CrTa2O6 in C2/m, No. 12; r2SCAN+U; electron band mass 4.20 m0
AgPSe2 in P212121, No. 19; r2SCAN+rVV10; electron band mass 1.20 m0
MgHg4Se5 in I-4m2, No. 119; HSE06 with spin–orbit coupling; electron band mass 0.05 m0
ZnMnIn4Se8 in P-4, No. 81; r2SCAN+rVV10; electron band mass 0.18 m0
Na3AlF6 in P21/c; r²SCAN; electron band mass 0.57 m0
HgN2F2 in C2/m; r2SCAN+rVV10; electron band mass 0.95 m0
BaMgBiF in P4/nmm; r2SCAN+rVV10; electron band mass 0.36 m0
ZnMnTa2O8 in C2; r2SCAN+U; electron band mass 15.00 m0